| Formula | Case | Method | Remark | Calculated average energy of the Sn s in-gap band measured from the valence-band maximum [eV] | Calculated bottom of the Sn s level in the gap, above the valence band edge [eV] | Calculated upper band edge of the Sn s-derived gap state, measured from the VBM [eV] | f_occ of the Sn s in-gap level [%] | Projected weight on Sn of the Sn s-orbital gap state [%] |
|---|---|---|---|---|---|---|---|---|
| MgZnO2 (Pmc21) with Sn on 12.5% of the Mg sites (2.6×10²¹ cm⁻³) | ordered alloy, periodic array of neutral dopants, at the undoped r2SCAN lattice, no spin-orbit coupling | r2SCAN | not checked against measurements; the host is distorted throughout the cell | 1.47 | 1.20 | 1.61 | 100 | 30 |